First-principles data

Sn2Pb2SeTe3 (space group R-3m, no. 166)
functional: r²SCAN
bulk modulus B: 45 GPa

LaNiCuSi2 (space group P4/nmm)
functional: GGA-PBEsol
bulk modulus B: 129 GPa

Au3Rb2CsAs2 (space group R-3m, no. 166)
functional: PET-OMat-S (machine-learned potential)
bulk modulus B: 17 GPa

KZn4Bi3 (space group R-3m)
functional: PET-OMat-S (machine-learned potential)
bulk modulus B: 24 GPa